Crystal	System	Functional	Remark	ΔE_ads, reactive, from the gas phase (exothermic < 0) [eV]
XeF₂ on unpassivated GaN(10-10)	coverage 1.01 per nm², reacted: split into Xe (unbound) and 2 × F (on Ga), 2 Xe-F bonds opened	rev-vdW-DF2//r²SCAN+rVV10	not checked against measurements; other products may be lower	-4.35
ClF₃ on chlorinated monoclinic HfO₂(-111) with 2.3 terminal and 6.9 bridging Cl per nm²	coverage 0.76 per nm², reacted: split into F2Cl2 (with Cl from the surface, on Hf) and F (on Hf), 1 Cl-F bond opened	r²SCAN+rVV10	not checked against measurements; other products may be lower	-1.51
acetylacetone (enol) adsorbed on α-cristobalite SiO2(101) with 4.9 Si-H per nm²	coverage 0.61 per nm², reacted: C5H9O2 (with H from the surface, on Si)	r²SCAN+rVV10	not checked against measurements; other products may be lower	-1.49